With HISS, we obtain for Tc on the Ga site in β-Ga₂O₃ (Ga site, CN = 6 (O), d_avg = 2.00 Å, M = 3 μB (q = +1), 2 μB (q = 0)) (remark: this method missed its lab check) an E(+1/0) - E<sub>VBM</sub> of 4.03 eV and an E<sub>CBM</sub> - E(+1/0) of 1.36 eV. With r²SCAN with HSE06 band edges, we obtain for Sb on W's site in WO3 in P21/c (remark: the host's gap is unsure; the carriers probably lie mostly on the host's atoms; this method missed its lab check) an E(0/-1) - E<sub>VBM</sub> of 0.95 eV and an E<sub>CBM</sub> - E(0/-1) of 2.15 eV. Calculations on an adatom of Co on free-standing monolayer 2H-WS2 with HSE06 (remark: such values missed their lab check) yield an E(+1/0) - E<sub>VBM</sub> of 1.62 eV, an E<sub>CBM</sub> - E(+1/0) of 0.75 eV, a charge-state transition energy E(+1/0) on the absolute vacuum scale of -4.50 eV, an E(0/-1) - E<sub>VBM</sub> of 2.66 eV, an E<sub>CBM</sub> - E(0/-1) of -0.30 eV and a charge-state transition energy E(0/-1) on the absolute vacuum scale of -3.46 eV. Calculations on a Ba<sub>Si</sub> center in zinc-blende Ge<sub>0.5</sub>Si<sub>0.5</sub> in F-43m with r²SCAN with HSE06 band edges (remark: a charge may not be stable; not converged with the cell's size) yield an E(-1/-2) - E<sub>VBM</sub> of 1.00 eV and an E<sub>CBM</sub> - E(-1/-2) of 0.09 eV. With r2SCAN, we obtain for Cu<sub>i</sub>-Mg<sub>Hf</sub> in monoclinic hafnia (minimum-energy configuration at every charge state) (remark: not checked against measurements) an E(+1/0) - E<sub>VBM</sub> of 0.82 eV, a shift per unit pressure of the (+1/0) defect level measured from the valence band edge, E<sub>T</sub> − E<sub>V</sub> of 2 meV/GPa and a pressure coefficient of the (+1/0) transition level relative to the conduction band, as depth below the CBM of 3 meV/GPa. Calculations on a W<sub>Si</sub> center in silicon (minimum-energy configuration at every charge state) with r2SCAN (remark: one charge would lose its carrier to a band) yield an E(0/-1) - E<sub>VBM</sub> of 0.79 eV, a shift per unit pressure of the (0/-1) defect level measured from the valence band edge, E<sub>T</sub> − E<sub>V</sub> of -12 meV/GPa and a pressure coefficient of the (0/-1) transition level relative to the conduction band, as depth below the CBM of -6 meV/GPa. With r²SCAN+rVV10 with HSE06 band edges, we obtain for a Mn<sub>In</sub> center in indium arsenide (remark: spin-orbit coupling matters here, and is left out; less sure for a partly filled d or f shell; this method missed its lab check) an E(0/-1) - E<sub>VBM</sub> of 0.16 eV and an E<sub>CBM</sub> - E(0/-1) of 0.27 eV. In the lab, InAs (F-43m) shows a defect level above the valence band of 23 meV (for Mn, acceptor, InMnAs alloy film, acceptor concentration up to 1.0e18 cm-3). With DD-RSH-CAM, we obtain for a Ni<sub>i</sub> center in ordered PbZr<sub>0.5</sub>Ti<sub>0.5</sub>O<sub>3</sub> in R3m (remark: a lower state may be missing; less sure for a partly filled d or f shell; this method missed its lab check) an E(+2/+1) - E<sub>VBM</sub> of 3.47 eV and an E<sub>CBM</sub> - E(+2/+1) of 0.92 eV. Calculations on substitutional N on the O site in amorphous In-Ga-O (In:Ga = 2:1) (on a fourfold-coordinated O site with In neighbors at 2.12, 2.15, 2.24 and 2.26 Å in the defect-free host) with r2SCAN (remark: a learned potential made the glass; not checked against measurements, and a related check on crystals missed; one site in one model) yield an E(+1/-1) - E<sub>VBM</sub> of 1.16 eV. With r2SCAN, we obtain for a Ge<sub>Al</sub> center in α-aluminum oxide (minimum-energy configuration at every charge state) (remark: not checked against measurements) an E(+1/-1) - E<sub>VBM</sub> of 4.81 eV, a shift per unit pressure of the (+1/-1) defect level measured from the valence band edge, E<sub>T</sub> − E<sub>V</sub> of 33 meV/GPa and a pressure coefficient of the (+1/-1) transition level relative to the conduction band, as depth below the CBM of 17 meV/GPa. Calculations on a Ta<sub>i</sub> center in aluminum nitride with r²SCAN with HSE06 band edges (remark: a lower state may be missing; spin-orbit coupling matters here, and is left out; less sure for a partly filled d or f shell; an unsure finite-size correction; the host's gap may be too narrow) yield an E(+3/+2) - E<sub>VBM</sub> of 3.03 eV and an E<sub>CBM</sub> - E(+3/+2) of 2.56 eV. With HSE06, we obtain for Hf on Mo's site in free-standing monolayer 2H-MoTe2 (remark: such values missed their lab check) an E(0/-1) - E<sub>VBM</sub> of 0.63 eV, an E<sub>CBM</sub> - E(0/-1) of 0.94 eV, a charge-state transition energy E(0/-1) on the absolute vacuum scale of -4.59 eV, an E(-1/-2) - E<sub>VBM</sub> of 1.29 eV, an E<sub>CBM</sub> - E(-1/-2) of 0.28 eV and a charge-state transition energy E(-1/-2) on the absolute vacuum scale of -3.93 eV. Calculations on a Mo<sub>i</sub> center in tetragonal PTO with G0W0@r²SCAN + r²SCAN relaxation energies (remark: a lower state may be missing; less sure for a partly filled d or f shell; an unsure finite-size correction; the host's gap is unsure; not converged with the cell's size; not checked against measurements) yield an E(+6/+5) - E<sub>VBM</sub> of 0.90 eV. Calculations on a F<sub>i</sub> center in wurtzite cadmium selenide in P6<sub>3</sub>mc with r²SCAN+rVV10 with HSE06 band edges (remark: a lower state may be missing; spin-orbit coupling matters here, and is left out; a charge may not be stable) yield an E(+1/-1) - E<sub>VBM</sub> of 0.10 eV and an E<sub>CBM</sub> - E(+1/-1) of 1.49 eV. Calculations on an adatom of O on free-standing monolayer SnSe (puckered) with dielectric-dependent range-separated hybrid r²SCAN (remark: the same atoms are lower as another defect; one charge is never the lowest in HSE06 (negative U); such values missed their lab check) yield an E(0/-1) - E<sub>VBM</sub> of 1.55 eV, an E<sub>CBM</sub> - E(0/-1) of 0.64 eV and a charge-state transition energy E(0/-1) on the absolute vacuum scale of -3.54 eV. Calculations on interstitial Pt in α-quartz SiO2 in P3221 (net spin 0 μB at charge +2 and 1 μB at charge +1) with HSE06 yield an E(+2/+1) - E<sub>VBM</sub> of 1.92 eV and an E<sub>CBM</sub> - E(+2/+1) of 5.90 eV. With HSE06, we obtain for interstitial Fe in GeAsSe in Pnna (remark: a lower state may be missing; less sure for a partly filled d or f shell; this method missed its lab check) an E(+2/+1) - E<sub>VBM</sub> of 1.08 eV, an E<sub>CBM</sub> - E(+2/+1) of 1.23 eV, an E(+1/0) - E<sub>VBM</sub> of 2.04 eV and an E<sub>CBM</sub> - E(+1/0) of 0.27 eV. With r²SCAN+rVV10 + SOC, we obtain for S_Ge in free-standing puckered monolayer GeS (remark: the same atoms are lower as another defect; an unsure charge correction; such values missed their lab check) an E(0/-2) - E<sub>VBM</sub> of 1.38 eV, an E<sub>CBM</sub> - E(0/-2) of 0.58 eV and a charge-state transition energy E(0/-2) on the absolute vacuum scale of -3.96 eV. Calculations on interstitial H next to interstitial H in hexagonal La2O3 in P-3m1 (in its lowest form at each charge) with HSE06 (remark: the pair may not be bound; not checked against measurements) yield an E(0/-2) - E<sub>VBM</sub> of 3.65 eV, a shift per unit pressure of the (0/-2) defect level measured from the valence band edge, E<sub>T</sub> − E<sub>V</sub> of 17 meV/GPa and a pressure coefficient of the (0/-2) transition level relative to the conduction band, as depth below the CBM of -11 meV/GPa. With HSE06, we obtain for a vacancy of Hf in HfSiO4 in I41/amd (net spin 0 μB at charge -2 and 1 μB at charge -3) (remark: one charge is never the lowest (negative U)) an E(-2/-3) - E<sub>VBM</sub> of 2.34 eV and an E<sub>CBM</sub> - E(-2/-3) of 4.91 eV. With r²SCAN with HSE06 band edges + a hydrogenic model with r²SCAN's band mass, we obtain for a B<sub>i</sub> center in rutile germania (remark: a lower state may be missing; the host's gap may be too narrow) an E(+1/0) - E<sub>VBM</sub> of 3.73 eV and an E<sub>CBM</sub> - E(+1/0) of 0.02 eV. With HSE06, we obtain for a Be<sub>C</sub> center in 4H-silicon carbide (C k-site, spin moment 2 μB at q = +2, 3 μB at q = +1, not the ground-state structure at q = +2 but a metastable one) (remark: it has rearranged away from the named sites; one charge is never the lowest (negative U)) an E(+2/+1) - E<sub>VBM</sub> of 0.89 eV and an E<sub>CBM</sub> - E(+2/+1) of 2.25 eV. Calculations on a Cu<sub>i</sub> center in cubic boron nitride with r²SCAN with HSE06 band edges (remark: a lower state may be missing; not converged with the cell's size; less sure for a partly filled d or f shell; the host's gap may be too narrow) yield an E(+1/-1) - E<sub>VBM</sub> of 4.15 eV and an E<sub>CBM</sub> - E(+1/-1) of 1.64 eV. Calculations on a Ca<sub>Ta</sub> center in B-tantala with r²SCAN with HSE06 band edges + a polaron self-interaction correction (remark: a charge may not be stable; the host's gap is unsure; the carriers probably lie mostly on the host's atoms) yield an E(-2/-3) - E<sub>VBM</sub> of 1.43 eV and an E<sub>CBM</sub> - E(-2/-3) of 3.31 eV. With r²SCAN with HSE06 band edges + a polaron self-interaction correction, we obtain for a Li<sub>In</sub> center in bixbyite indium(III) oxide (Wyckoff position 24d, coordinated by 6 O at an average distance of 2.19 Å) (remark: a charge may not be stable; the host's gap may be too narrow; the carriers probably lie mostly on the host's atoms) an E(0/-1) - E<sub>VBM</sub> of 1.64 eV, an E<sub>CBM</sub> - E(0/-1) of 0.97 eV, an E(-1/-2) - E<sub>VBM</sub> of 1.70 eV and an E<sub>CBM</sub> - E(-1/-2) of 0.91 eV. Calculations on a Ni<sub>i</sub> center in indium phosphide with G0W0@r²SCAN + r²SCAN+rVV10 relaxation energies (remark: a lower state may be missing; less sure for a partly filled d or f shell; not converged with the cell's size; not checked against measurements) yield an E(+1/0) - E<sub>VBM</sub> of 0.81 eV. With HSE06, we obtain for a V<sub>C</sub> center in cubic diamond (carbon) (M<sub>tot</sub> = 3 μ_B at q = -1, M<sub>tot</sub> = 2 μ_B at q = -2) an E(-1/-2) - E<sub>VBM</sub> of 4.79 eV and an E<sub>CBM</sub> - E(-1/-2) of 0.51 eV. Calculations on Ti on Pt's site in free-standing monolayer 1T-PtSe2 with rev-vdW-DF2 (remark: such values missed their lab check) yield an E(+1/0) - E<sub>VBM</sub> of -0.17 eV, an E<sub>CBM</sub> - E(+1/0) of 1.48 eV, a charge-state transition energy E(+1/0) on the absolute vacuum scale of -6.03 eV, an E(0/-1) - E<sub>VBM</sub> of 1.55 eV, an E<sub>CBM</sub> - E(0/-1) of -0.24 eV and a charge-state transition energy E(0/-1) on the absolute vacuum scale of -4.32 eV. Calculations on a Zr<sub>Ge</sub> center in cristobalite-like germanium diselenide in I-42d with r²SCAN+rVV10 with HSE06 band edges (remark: less sure for a partly filled d or f shell) yield an E(0/-2) - E<sub>VBM</sub> of 1.73 eV and an E<sub>CBM</sub> - E(0/-2) of 0.65 eV. Calculations on free-standing 1T-HfS<sub>2</sub> monolayer with Cu at the Hf site with r²SCAN+rVV10 + SOC (remark: such values missed their lab check) yield an E(+1/0) - E<sub>VBM</sub> of 0.01 eV, an E<sub>CBM</sub> - E(+1/0) of 1.55 eV, a charge-state transition energy E(+1/0) on the absolute vacuum scale of -6.63 eV, an E(0/-1) - E<sub>VBM</sub> of 0.24 eV, an E<sub>CBM</sub> - E(0/-1) of 1.32 eV and a charge-state transition energy E(0/-1) on the absolute vacuum scale of -6.40 eV. With dielectric-dependent range-separated hybrid r²SCAN, we obtain for Sn adatom on a freestanding GaS monolayer (remark: such values missed their lab check) an E(0/-1) - E<sub>VBM</sub> of 3.44 eV, an E<sub>CBM</sub> - E(0/-1) of 0.85 eV and a charge-state transition energy E(0/-1) on the absolute vacuum scale of -3.90 eV. With HSE06, we obtain for interstitial Si in ZrO2 in P42/nmc (remark: a lower state may be missing; the guest may have taken a host atom's site; the host's gap may be too narrow; this method missed its lab check) an E(+4/0) - E<sub>VBM</sub> of 4.77 eV and an E<sub>CBM</sub> - E(+4/0) of 0.97 eV.